Simulation summary

lone Mo adatom on TiN(111) with O filling all the sites that the next N layer would occupy by r2SCAN+rVV10 (remark: an idealized termination) => shortest interatomic distance to O at the top of the lowest hopping barrier 2.02 Å, adatom height at the transition state of the easiest hop, relative to the clean surface's outermost atom 1.35 Å, Bader charge at the saddle point of the lowest-barrier hop 1.32 e, abs(ms) of the adatom from Hirshfeld partitioning, saddle point of the lowest-barrier hop 2.85 μ_B
CHOH(a) → CH(a) + OH(a), CoSi(100), Co/Si termination by harmonic transition-state theory on RPBE//rev-vdW-DF2 => log10 of the forward rate constant in s⁻¹ at 200 °C 4.0, log10 of the forward rate constant in s⁻¹ at 300 °C 5.6, log10 of the forward rate constant in s⁻¹ at 400 °C 6.7, common logarithm of the rate constant of the back reaction in s⁻¹ per site, at 300 °C and unit coverages -2.6
Sc-doped anatase TiO2 with 1 Sc on the Ti sublattice and 1 Li at interstitial sites per 8 f.u., most favorable arrangement found, P1 symmetry, no external stress by r2SCAN+rVV10 (remark: not checked against measurements; functionals give different space groups) => O weight at the valence band maximum (VBM) 0.97, Ti contribution to the conduction band minimum 0.98
wurtzite Al0.67Sc0.33N co-doped with Zn (2.08% of cation sites) and Si (2.08% of cation sites), relaxed lattice parameters and positions (zero stress), one Al30Sc16SiZnN48 SQS, no configurational averaging by HSE06 => ε⊥^S (static, E ⊥ c) 9.29, κ33 (static, fixed strain) 13.02
wurtzite GaN with Mg on 12.5% of the cation sites and Ge on 12.5% of the cation sites, stress-free, one quasi-random Ga36Mg6Ge6N48 cell by LDA (remark: the same calculation in r2SCAN+rVV10 missed its lab check) => εxx^∞ (x ⊥ c) 5.64, ε∞ parallel to c 5.84
the gas-phase ion-pair formation e⁻ + MoMeF4 → MoF4⁻ + CH3⁺ + e⁻ by r2SCAN-D4//ωB97X-D3(BJ) (remark: not checked against measurements) => thermochemical reaction threshold ΔE(0 K) 9.87 eV
pair of neutral Sn and Cs atoms in vacuum, lowest-lying state found, classical elastic scattering, repulsive part of the interaction, vs. relative kinetic energy by scalar-relativistic r2SCAN (remark: not checked against measurements) => momentum-transfer cross section at 100 eV 6.13 Å², momentum-transfer cross section at 300 eV 3.81 Å², momentum-transfer cross section at 1000 eV 2.13 Å², momentum-transfer cross section at 3000 eV 1.14 Å²
interstitial hydrogen close to the interface of o-Hf0.5Zr0.5O2(100) with amorphous SiO2, depth of 0.9 Å in amorphous SiO2 from interface 1, 1 O neighbor(s) in charge state +1, 1 Si neighbor(s) in charge state -1 by r2SCAN (remark: one site in one model; the H stays a proton, with its electrons on the stack's own atoms; the same calculation in HSE06 missed its lab check) => effective correlation energy U (negative for negative-U behavior), charge state 0 -3.05 eV
amorphous RuO2 film on Ru(0001) bearing 3.8 OH/nm² (model of the native oxide on Ru), HfCl4 adsorbed on a full inhibitor layer of (dimethylamino)trimethylsilane (bound by SiMe3(NMe2) + H* → SiC3H9* + C2H7N; 2.5 per nm²), less one molecule per cell,, cell footprint 1.57 nm² by transition-state theory on optB88-vdW//r2SCAN+rVV10 (remark: not checked against measurements; its electronic state is in doubt; one patch of a glass that a learned potential made; with estimated vibrations) => Arrhenius activation energy Ea,des for desorption of the intact molecule, T = 250 °C 2.29 eV, log10 of the first-order rate constant for molecular desorption in s⁻¹ at 150 °C -8.6, log10 of the first-order rate constant for molecular desorption in s⁻¹ at 250 °C -3.4, log10 of the first-order rate constant for molecular desorption in s⁻¹ at 350 °C 0.2
fcc Cu(001) / Al-terminated CsCl-type RuAl(001) junction, bottom-to-top order, 13:10 surface-cell match, maximum strain 1.7%, 15° twist between close-packed rows of successive crystals by r2SCAN + Landauer transport (remark: this method missed its lab check on sharp joins of pure metals; an idealized interface) => Sharvin-corrected specific resistance 1.07 fΩ m², mean electron reflectivity seen from the lower Cu 52.9 %, mean R for electrons entering the interface from the upper RuAl 57.8 %, Landauer conductance divided by cross-sectional area 0.5170 ×10¹⁵ S/m²
intermetallic Cu2Al3 (P-3m1), off-center Cl on the Cu site by LAK + defect scattering theory (remark: not checked against measurements) => average residual resistivity per at.% over crystal directions, dilute limit 29.7 μΩ cm per at.%
molybdenum silicide Mo3Si (Pm-3n), titanium substitutional on silicon by r2SCAN (remark: not checked against measurements) => formation energy relative to the most stable Ti site in the extreme Mo-rich limit, where a native defect has zero formation energy 0.00 eV, formation energy relative to the most stable Ti site in the extreme Si-rich limit, where a native defect has zero formation energy 3.63 eV, defect formation energy relative to the lowest-energy Ti site, with chemical potentials halfway between their extremes 1.68 eV
elementary step CH3C(O)2N* + * → CH3C(O)N* + O* on Cu(111) by r2SCAN+rVV10//rev-vdW-DF2 (remark: not checked against measurements) => reaction energy relative to isolated adsorbed species, without coadsorbate interactions -1.36 eV
oxygen vacancy in amorphous mixed Ga–Zn oxide, metal ratio Ga:Zn = 5:1, 174-atom supercell, sample 3, EF at the CBM, referenced to ½O2 by DD-PBE0 (remark: a learned potential made the glass; not checked against measurements) => lowest defect formation energy over all sites, charge state 0 2.68 eV
the reaction Al(CH3)3* + MoO2I2* → Al(CH3)3I* + MoO2I* on Mo(110) by optB88-vdW//rev-vdW-DF2 (remark: the same calculation in rev-vdW-DF2 missed its lab check; close to its periodic image, so may depend on the cell's size; only an estimate, as no saddle converged) => activation barrier with respect to the separately adsorbed reactants 1.18 eV
Cl transfer to the surface, SiCl3OC(CH3)(CHC(CH3)(O))* → SiCl2OC(CH3)(CHC(CH3)(O))* + Cl*, on Si-terminated NiSi2(111) by r2SCAN+rVV10//rev-vdW-DF2 (remark: not checked against measurements; a lower, chelated state may have been missed) => reaction energy relative to isolated adsorbed species, without coadsorbate interactions -1.09 eV
the first transition state in the aqueous cleavage of the In-O bond of In(OH)2(H2O)-OZn(OH)(H2O)2 (a cluster model of an oxide of In, Ga, Zn or Sn, such as IGZO or ITO) by HF, 3 further explicit waters, etchant at 1 mol/L, a path on which the metal first binds the new group; at this point: In-F forms by B3LYP-D4/C-PCM => internuclear distance of the scissile In–O bond to the leaving group 2.160 Å, imaginary frequency magnitude 86 cm⁻¹, internuclear distance of the nascent In–F bond 2.938 Å, angle θ between the incipient bond and the bond to the leaving group (LG) 75 deg
diamond (C), germanium–vacancy pair, net magnetization 1 μB (q = -1), 0 μB (q = -2) by HISS (remark: such values missed their lab check) => vertical photoluminescence energy for electron capture at charge -1 2.94 eV, vertical optical transition energy for electron ionization at q = -2 3.09 eV, Eem^vert (h⁺ capture, initial q = -2) 2.93 eV, optical ionization energy (vertical) for hole detrapping from charge -1 3.08 eV
pre-reactive complex for the silylation reaction CuCl + SiH4 → Cu(SiH3) + HCl in the gas phase, spin multiplicity 1 by PW6B95-D3(BJ)//ωB97X-D3(BJ) (remark: not checked against measurements) => H(298 K) − ΣH(free reactants, 298 K) -87.4 kJ/mol
gas-phase reaction Mo(NtBu)2(OtBu)2 → Mo(NtBu)2(OtBu) + OtBu by a collision-limit estimate on PBE0-D3(BJ) (remark: not checked against measurements) => log10 of an upper bound on the high-pressure rate constant in s⁻¹ at 200 °C -20.6, log10 of an upper bound on the high-pressure rate constant in s⁻¹ at 300 °C -13.2, log10 of an upper bound on the high-pressure rate constant in s⁻¹ at 400 °C -7.9
interstitial O in amorphous In-Ga-Zn oxide (In:Ga:Zn = 1:1:4), at a site where it rests at charge 0 as a peroxide ion, with O bonded to Zn at 2.09 Å, Zn at 2.48 Å, In at 2.58 Å, and O bonded to Zn at 2.07 Å, In at 2.20 Å, In at 2.23 Å by HSE06 (relaxed in HSE06) (remark: a learned potential made the glass; not checked against measurements, and a related check on crystals missed; the RPA puts such levels lower in energy; one site in one model) => (0/−2) transition level below the conduction band 1.00 eV
fragmentation of gaseous BH3⁺ to BH2⁺ and a neutral H atom by ωB97M-V//ωB97X-D3(BJ) (remark: not checked against measurements) => reaction energy for dissociation at 0 K 0.81 eV
a-In–Ga–Zn–O with cation ratio In:Ga:Zn = 4:2:3, Ga atom (bonded to 4 O; 3.59 Å from the defect) at interstitial H (charge +1; as a hydroxyl; nearest metals Zn at 2.4 Å, In at 2.4 Å, In at 2.7 Å, In at 2.8 Å and In at 3.0 Å) by r2SCAN (remark: not checked against measurements; a learned potential made the glass; without the cell's charged background, about 0.2 eV higher per unit of positive charge; with the core hole its sign may differ) => Ga 1s BE shift (initial state only) vs. mean Ga BE of the defect-free film -0.25 eV, initial-state Ga 1s core-level binding energy shift relative to the same atom in the defect-free structure 0.03 eV
Ge-doped polar orthorhombic ZrO2 (Pca2₁) with Ge on 6.25% of cation sites, (001) thin film under +1% epitaxial strain, equal biaxial, one Zr30Ge2O64 SQS supercell, single-domain, Cartesian 1 along the longest lattice vector of the polar cell, 3 along +P with fluorite as the zero of polarization by LDA (remark: not checked against measurements) => piezoelectric modulus e33 -2.16 C/m², piezoelectric modulus e31 -2.13 C/m², piezoelectric modulus e32 -2.06 C/m², piezoelectric modulus e15 -0.36 C/m², piezoelectric modulus e24 0.92 C/m²
initially bare bixbyite In2O3(111) surface at an adsorbed HF coverage of 5.1 nm⁻², simulation cell with a 1.78 nm² cross-section parallel to the surface by r2SCAN+rVV10 (remark: a rebuilt layer, which a real surface needn't reach) => initial-state mean Bader charge of the surface indium atoms that go on to bond 1 added F 1.90 e, Q_Bader (mean, after modification) of surface In bonded to 1 added F 2.00 e, starting mean length of the surviving In–O back bonds at surface In to which 1 added F will be bonded 2.155 Å, avg. In-O back bond length, modified surface, intact bonds, surface In with 1 added F 2.185 Å
amorphous HfO2 with 6.7 OH/nm², reaction Hf(NMe2)4 → HfC8H24N4(H)* (in which the surface's O-H bond parts, with what it took from the surface in brackets; Hf(NMe2)4 = tetrakis(dimethylamido)hafnium) at a full inhibitor layer of 3-hexyne (bound by hexyne + H* → C6H11*; 2.5 per nm²), 1.19 nm² supercell, gas pressure 10 Pa by transition-state theory on rev-vdW-DF2//r2SCAN+rVV10 (remark: not checked against measurements; a product has no bond to the surface, and might desorb; one patch of a glass that a learned potential made; the product can fall back, so it assumes a further step that takes 1 s; with estimated vibrations) => lg(r_net / s⁻¹) per site, competing pathways excluded, T = 150 °C -20.0, lg(r_net / s⁻¹) per site, competing pathways excluded, T = 250 °C -20.1, lg(r_net / s⁻¹) per site, competing pathways excluded, T = 350 °C -20.2
gas-phase dissociative electron attachment e⁻ + BMe(NH2)2 → BMe(NH2) + NH2⁻ by CCSD(T)//ωB97X-D3(BJ) (remark: not checked against measurements) => thermochemical reaction threshold ΔE(0 K) 4.70 eV
the gas-phase reaction Zn(OEt)2 → Zn(OH)(OEt) + C2H4 by transition-state theory on r2SCAN-D4//PBE0-D3(BJ) (remark: not checked against measurements) => log10 of the high-pressure-limit unimolecular rate constant k∞ in s⁻¹ at 200 °C -12.2, log10 of the high-pressure-limit unimolecular rate constant k∞ in s⁻¹ at 300 °C -7.6, log10 of the high-pressure-limit unimolecular rate constant k∞ in s⁻¹ at 400 °C -4.3
a-SiO2 with OH:Si = 1:6 (Si36O75H6 cell), reaction Si-O + HCl → Si-Cl + H-O of one molecule with one Si-O bond, attack on Si bonded to 4 O, cleaving one 1.61 Å bond to O that bridges 2 Si at 141°, site chosen for low product energy by transition-state theory on r2SCAN+rVV10 (remark: not checked against measurements; the glass is a bond-switching model; may be several orders of magnitude too high; no tunnelling or back reaction) => log₁₀ k (k in s⁻¹, from the reactant complex, 25 °C) -10.1, reaction rate per bond at 25 °C in equilibrium with a gas reservoir at 1 bar (log10 of the value in s⁻¹) -13.7
the aqueous reaction HF + TiF3(NH2) → NH3 + TiF4, undissociated molecules at 1 mol/L in pure water, no explicit solvent by PBE0-D3(BJ)/SMD//B3LYP-D4 (remark: checked against only a few measurements; the continuum hydrates HF too weakly) => ΔG_rxn at 25 °C -76.6 kJ/mol
complexation equilibrium [GaF(H2O)5]²⁺ + F⁻ ⇌ [GaF2(H2O)4]⁺ + H2O in water by DLPNO-CCSD(T)/CBS//B3LYP-D4 plus ωB97M-V/SMD solvation with no outer waters (remark: the same calculation in ωB97M-V/SMD missed its lab check; the method's mean absolute error on like measurements is 9.5 log units) => log10 of the association constant at 25 °C 24.6
Si dangling bond (backed by two C and one N) with added H near the interface of nitrided SiO2 on 4H-SiC(11-20), 0.7 Å deep in the 4H-SiC, measured from interface 1 by HSE06 (remark: one site in one model) => integrated spin density in charge state 0 0.00 μ_B